Simulation summary

- Al$_{2}$NP (P3m1): PBE elastic stiffness c44 50.05 GPa, Hill-averaged Poisson ratio 0.276, empirical Vickers hardness estimate 8.456 GPa, longitudinal sound speed in the polycrystalline material 8.249 km/s, shear sound speed (polycrystalline) 4.589 km/s, θ$_{D}$ from the mean sound velocity 611.0 K